Computed values

Task: estimate the r2SCAN on r2SCAN+rVV10 geometries result for a surface Pt atom (bonded to 9 Pt, and to 2 Si of the adsorbate; 0.2 Å above the adsorbate-free surface's top heavy atom) beside reacted Si2H6 (split into 2 × SiH (on Pt) and 4 × H (on Pt)) on bare Pt(111) (coverage 0.94 per nm²) (remark: other products may be lower).
Answer: initial-state Bader charge of Pt (no core hole) -0.82 e and Pt Bader charge (core-hole state, incl. hole charge) -0.64 e